At the DFT-HSE06 level, tetragonal MgNaAgSnS4 in I-4 shows a highest Γ-point phonon frequency of the simulation cell of 350.9 cm-1.
According to SevenNet-0 (machine-learned potential), tetragonal MgCd2Ir2Ag in I4mm (remark: doubtful: it relaxed to a cell whose proportions differ from the given one's by over 8%) has a highest Γ-point phonon frequency of the simulation cell of 270.8 cm-1 and an E_mix (ref. Mg3Ir2Ag and Cd3Ir2Ag, both P4/mmm) of -14.90 meV/atom.
According to WC, MgHgTeSe in Pmm2 has a highest Γ-point phonon frequency of the simulation cell of 272.2 cm-1.
At the PET-OMat-S (machine-learned potential) level, tetragonal Na2MnSnS4 in I-4 (+1% equibiaxial strain in (001)) shows a highest Γ-point phonon frequency of the simulation cell of 348.1 cm-1, a strain energy per atom of 0.394 meV/atom and an average in-plane stress (tensile positive) of 0.230 GPa.
According to PET-OMat-S (machine-learned potential), SrO2 in Pna21 (on the lattice of CaO2) has a highest Γ-point phonon frequency of the simulation cell of 943.2 cm-1.
According to HSE06+D3(BJ), cubic CdO in Fm-3m has a highest Γ-point phonon frequency of the simulation cell of 453.5 cm-1.
At the DFT-PBEsol level, orthorhombic HfSe2 in Fddd shows a highest Γ-point phonon frequency of the simulation cell of 240.4 cm-1.
At the DFT-r2SCAN level, monoclinic Tl3In2Cl2Br3 in Cm shows a highest Γ-point phonon frequency of the simulation cell of 124.3 cm-1.
At the PET-OMat-S (machine-learned potential) level, monoclinic ZrV5 in P2/m shows a highest Γ-point phonon frequency of the simulation cell of 270.2 cm-1.
According to DFT-r2SCAN, monoclinic CaMg5N4 in C2 has a highest Γ-point phonon frequency of the simulation cell of 583.4 cm-1 and an E_mix (ref. Ca3N2 and Mg3N2, both R-3c) of 27.37 meV/atom.
According to DFT-r2SCAN, orthorhombic AlO in Imm2 has a highest Γ-point phonon frequency of the simulation cell of 732.0 cm-1.
According to DFT-r2SCAN, monoclinic CsKAuP in P2_1/m has a highest Γ-point phonon frequency of the simulation cell of 306.4 cm-1.
At the PET-MAD-S 1.6+D3(BJ) (machine-learned potential) level, tetragonal AgAuAl2S4 in I-4 shows a highest Γ-point phonon frequency of the simulation cell of 443.0 cm-1.
At the DFT (LDA) level, Cs2K2ZnBi2 in R-3m shows a highest Γ-point phonon frequency of the simulation cell of 263.2 cm-1.
At the DFT-HSE06 level, Sr2CuAg3Te4 in C222 shows a highest Γ-point phonon frequency of the simulation cell of 134.2 cm-1 and an E_mix (ref. SrAg2Te2 and SrCu2Te2, both I4/mmm) of 13.85 meV/atom.
According to DFT-HSE06, KAgZn3S2O2 in Cm has a highest Γ-point phonon frequency of the simulation cell of 559.8 cm-1.
According to DFT-HSE06, RbK3Ag4Se4 in I4mm has a highest Γ-point phonon frequency of the simulation cell of 141.1 cm-1 and an E_mix (ref. KAgSe and RbAgSe, both P4/nmm) of 2.392 meV/atom.
At the DFT-r2SCAN level, FrCs3CuBr3 in Amm2 shows a highest Γ-point phonon frequency of the simulation cell of 78.10 cm-1 and an E_mix (ref. Fr4CuBr3 and Cs4CuBr3, both Cmmm) of -0.075 meV/atom.
According to DFT (LDA), cubic GeO2 in Pa-3 has a highest Γ-point phonon frequency of the simulation cell of 706.9 cm-1.
At the DFT-HSE06 level, Na2S in Pnma shows a highest Γ-point phonon frequency of the simulation cell of 259.2 cm-1.
According to DFT-HSE06, KNaLi2Be4P4 in C2/m has a highest Γ-point phonon frequency of the simulation cell of 685.4 cm-1 and an E_mix (ref. NaLiBe2P2 and KLiBe2P2, both P-3m1) of 12.06 meV/atom.
According to DFT-r2SCAN, rhombohedral TlAg2InCl6 in R-3 has a highest Γ-point phonon frequency of the simulation cell of 261.7 cm-1.
At the MACE-MPA-0 (machine-learned potential) level, cubic CeSn3O8 in Pm-3m shows a highest Γ-point phonon frequency of the simulation cell of 628.8 cm-1.
At the SevenNet-0 (machine-learned potential) level, Rh2PtAl3 in P4/mmm shows a highest Γ-point phonon frequency of the simulation cell of 355.4 cm-1.
According to MACE-MPA-0 (machine-learned potential), monoclinic YScS2 in Cm has a highest Γ-point phonon frequency of the simulation cell of 301.4 cm-1.
According to r2SCAN+rVV10, monoclinic ordered SnSe0.5S0.5 in Pm has a highest Γ-point phonon frequency of the simulation cell of 244.1 cm-1 and an E_mix (ref. SnS and SnSe, both P21/m) of 5.861 meV/atom.
At the DFT-PBEsol level, rhombohedral CdScAsSe in R3m (remark: doubtful: it relaxed to a cell whose proportions differ from the given one's by over 8%) shows a highest Γ-point phonon frequency of the simulation cell of 265.2 cm-1.
At the DFT-PBEsol level, monoclinic Cs4Sn4BrCl11 in Pm shows a highest Γ-point phonon frequency of the simulation cell of 267.0 cm-1.
According to DFT-PBEsol, tetragonal AgAuCdGeTe4 in I-4 has a highest Γ-point phonon frequency of the simulation cell of 203.9 cm-1 and an E_mix (ref. Ag2CdGeTe4 and Au2CdGeTe4, both I-4) of 0.100 meV/atom.
According to HSE06+D3, monoclinic Hf2ZrS4Se2 in Cm has a highest Γ-point phonon frequency of the simulation cell of 319.4 cm-1 and an E_mix (ref. Hf3S4Se2 and Zr3S4Se2, both P31m) of 0.623 meV/atom.
At the PET-MAD-S 1.6 (machine-learned potential) level, orthorhombic Fr2RbBiH3F3 in Fmm2 shows a highest Γ-point phonon frequency of the simulation cell of 1384 cm-1.
According to DFT (LDA), monoclinic Cs2SnPbSb2 in Pm has a highest Γ-point phonon frequency of the simulation cell of 160.9 cm-1.